Simulation summary

Compound, Symmetry, Method, Polycrystalline shear modulus in the Voigt-Reuss-Hill approximation [GPa], Isotropic Young's modulus in the Voigt–Reuss–Hill (VRH) scheme [GPa], Elastic modulus C11 [GPa], Elastic modulus C12 [GPa], Elastic modulus C44 [GPa], Poisson's ratio (Hill)
cubic IrTa₇, #200, SevenNet-0 (machine-learned potential), 53.95, 149.5, 305.9, 174.9, 47.38, 0.386